DFT results

Crystal  Space group  Case  Method  Remark  Surface energy [J/m2]
PtSeTe  P3m1  (11-20)-oriented surface, 7.9 Å thick layer  PET-MAD-S 1.6 (machine-learned potential)  -  1.0
BiGaO3  Pnma  (100)-oriented surface, 8.4 Å thick layer  N12-SX  doubtful: it includes the strain energy of another functional's geometry  0.6
NbNi8  I4/mmm  (100)-oriented surface, 11.2 Å thick layer  HSE06  doubtful: it includes the strain energy of another functional's geometry  1.6
ScVB4  P6/mmm  (11-20)-oriented surface, 4.5 Å thick layer  HSE12  doubtful: it includes the strain energy of another functional's geometry  3.6
V2W  P-3m1  (10-10) surface, 11.0 Å film  r2SCAN+D3(BJ)  -  3.7
hafnium dioxide (HfO2)  P42/nmc  (100)-oriented surface, 5.3 Å thick layer  PET-OMat-S+D3(BJ) (machine-learned potential)  doubtful: the cell's symmetry or starting geometry may have kept it from a lower structure  2.1
Ag4CuIn  Amm2  (010)-oriented surface, 8.8 Å thick layer  PBEsol  -  1.0
CaMg5Y4  P4/mmm  (110)-oriented surface, 10.7 Å thick layer  PBEsol  -  1.0
ScNb2Si2  P4/mbm  (100)-oriented surface, 13.7 Å thick layer  r2SCAN  -  2.7
Zr4MnRh3  P4/mmm  (110)-oriented surface, 4.6 Å thick layer  r2SCAN  -  1.7
MgCd2ZnS4  R3m  (11-20)-oriented surface, 4.0 Å thick layer  HSE06  -  0.4
CsPdBr3  C2/c  (110) surface, 6.3 Å film  r2SCAN  -  0.1
Sc2CuGa2  C2/m  (010)-oriented surface, 8.2 Å thick layer  AM05  doubtful: it includes the strain energy of another functional's geometry  1.8
NiAuIn2  P-3m1  (10-10)-oriented surface, 10.8 Å thick layer  BEEF-vdW  doubtful: it includes the strain energy of another functional's geometry  0.7
PtFeO2  R-3m  (11-20)-oriented surface, 6.9 Å thick layer  PBEsol  doubtful  1.5
NbPdZn2  P4/mmm  (110) surface, 4.1 Å film  PET-MAD-S 1.6 (machine-learned potential)  -  1.7
LuFe4Ge2  P42/mnm  (100)-oriented surface, 3.5 Å thick layer  CHGNet 0.3.0 (machine-learned potential)  -  1.4
HfN  P63/mmc  (10-10) surface, 5.4 Å film  vdW-DF-cx  doubtful: it includes the strain energy of another functional's geometry  2.5
Pd5Ni  R32  (10-10) surface, 5.4 Å film  MEAM (force field)  -  1.7
Fe3Pt2Ni  C2/m  (100)-oriented surface, 6.4 Å thick layer  PET-OMat-S (machine-learned potential)  -  1.5
Sr5N2S2  C2/m  (100)-oriented surface, 11.3 Å thick layer  r2SCAN  -  0.5
Pd3AuSb8  R-3  (0001)-oriented surface, 7.5 Å thick layer  PET-OMAD-S (machine-learned potential)  -  1.0
Zr2RuGe2  P4/mbm  (100) surface, 12.9 Å film  HSE06  doubtful: it includes the strain energy of another functional's geometry  2.2
Ta2VW3  P4/mmm  (110) surface, 4.5 Å film  r2SCAN  -  3.1